trigonal Si6CN7 (P-3), two solute atoms far from each other | DFT-PBEsol | energy change ΔE on forming the pair from isolated defects: -0.127 eV
Hg2Zn3S4Se (R3m) | Stillinger-Weber (force field) | lowest optical phonon frequency at Γ (imaginary shown as negative): 38.64 1/cm
cubic TiLaO3 | DFT-r2SCAN | electronic density of states near the Fermi level (within about 0.4 eV): 0.452 states/eV per atom
fluorite-type NiSi2, (1 1 1) slab, 6.2 Å thick film | DFT-PBEsol | vacuum work function: 4.54 eV [experiment: NiSi2 (Fm-3m): work function = 5.03 eV]